DFT results

1. Pd5PbGe [R3m]: PBE calculated band gap 0.0 eV
2. Li2BaMgP2O8 [P-3]: HSE06@PBE calculated band gap 7.5 eV
3. MgS [P3m1]: r²SCAN calculated band gap 4.1 eV
4. Na2TaNbO6 [Pmm2], at 12 GPa: HSE06@PBE calculated band gap 4.0 eV